Simulation summary

Within MACE-MPA-0 (machine-learned potential), tetragonal Ca₄PSe₂Cl (space group I4/mmm, No. 139) is found to have a compression modulus of 44 GPa.